Computed values

| crystal | space group | case | method | remark | result |
|---|---|---|---|---|---|
| cubic NiIrY$_2$(110) | Fm$\bar{3}$m | 7.1 Å film | r2SCAN | - | electronic DOS in a window of about ±0.2 eV centered on the Fermi energy 0.664 states/eV per atom |
| tetragonal ZnAg$_2$Ca$_3$ | P4/mmm | - | HSE06 | - | electronic DOS in a window of about ±0.2 eV centered on the Fermi energy 0.623 states/eV per atom |
| La3Pd2CuAl3 | P-62m | - | PBEsol | - | electronic DOS in a window of about ±0.2 eV centered on the Fermi energy 0.568 states/eV per atom; Hill-averaged shear modulus G$_H$ 37.09 GPa; Hill Young's modulus E$_H$ 97.01 GPa; elastic stiffness c11 112.5 GPa; elastic stiffness c12 56.32 GPa; elastic stiffness c13 69.95 GPa |
| orthorhombic CoMgAs(110) | Pnma | 10.1 Å film | r2SCAN+rVV10 | doubtful | electronic DOS in a window of about ±0.2 eV centered on the Fermi energy 0.359 states/eV per atom; spin polarisation near the Fermi level 1.39 %; largest local magnetic moment (spin contribution) 1.592 μB |
| tetragonal AlGa$_2$Co$_3$(110) | P4/mmm | 4.0 Å film | r2SCAN | - | electronic DOS in a window of about ±0.2 eV centered on the Fermi energy 0.448 states/eV per atom; spin polarisation near the Fermi level -29.92 %; largest local magnetic moment (spin contribution) 1.514 μB |
| monoclinic Co$_3$Ru$_2$(100) | C2/m | 3.6 Å film | r2SCAN+rVV10 | - | electronic DOS in a window of about ±0.2 eV centered on the Fermi energy 1.003 states/eV per atom; spin polarisation near the Fermi level -41.43 %; largest local magnetic moment (spin contribution) 2.114 μB |
| Cu$_7$Ag | - | (100)-oriented film, about 7 Å thick, with Rh for the outermost Ag | N12-SX | - | electronic DOS in a window of about ±0.2 eV centered on the Fermi energy 0.171 states/eV per atom |
| hexagonal CuZr$_6$As$_2$(10$\bar{1}$0) | P$\bar{6}$2m | 19.2 Å film | r2SCAN+SOC | - | electronic DOS in a window of about ±0.2 eV centered on the Fermi energy 0.893 states/eV per atom |